Simulation summary

| Formula | Symmetry | Method | Elastic constant C33 [GPa] | Elastic constant C44 [GPa] | Poisson's ratio (Hill) | Isotropic aggregate VP [km s⁻¹] | S-wave velocity of the polycrystalline material [km s⁻¹] | Debye characteristic temperature from elastic data [K] |
|---|---|---|---|---|---|---|---|---|
| ordered FeSn₀.₅Ge₀.₅ | P4/mmm | GGA-PBEsol | 303.8 | 35.59 | 0.364 | 5.171 | 2.388 | 338.5 |